Computed values

Crystal, System, Method, Mean gold–amine nitrogen bond length [Å], Mean Au–O(hydroxido) bond length [Å], Number of H-bonds donated to outer-shell waters, nHB accepted from outer-shell waters
aqueous [Au(C2H9N2)(OH)]⁺, "linear, singlet, ligand bound by 1 amine N, protonated at amine N; ligand, in any protonation state: ethylenediamine", B3LYP-D4/C-PCM with 12 explicit outer waters, 2.069, 2.038, 6, 2